Computed values

Calculations on 4H-SiC [P63mc] (started as P63mc) with r2SCAN+rVV10 (remark: doubtful: it includes the strain energy of another functional's geometry) yield an energy relative to the R3m structure of 0.24 meV/atom.